Calculated properties

HSE06 hybrid DFT run on monoclinic PbSn4MgSe6 (#10) finished: theoretical bandgap = 0.00 eV